Simulation summary

ωB97M-V/SMD//B3LYP-D4 run on the first transition state in the aqueous cleavage of the Si-Sb bond of Si(OH)3-SbH2 (a cluster model of antimony-doped silicon) by water, 3 further explicit waters, in pure water, associative path; at this point: Si-O forms finished: Wiberg bond order (WBO) of the silicon–antimony bond to the leaving group = 0.91, net atomic charge of the silicon centre from intrinsic atomic orbitals = 1.51 e, net atomic charge of the leaving Sb from IAO population analysis = 0.13 e, Wiberg index for the partially formed Si-O bond = 0.22